Computed values

| formula | case | functional | remark | segregation energy from a substitutional site in bulk Ir (negative if bound) [eV] |
|---|---|---|---|---|
| Co-doped Σ3 (112)[1-10] symmetric tilt grain boundary of fcc Ir | solute on the Ir site 1.4 Å away from the interface plane, boundary area of 0.72 nm² per solute atom | DFT (r2SCAN) | this method missed its lab check | 0.00 |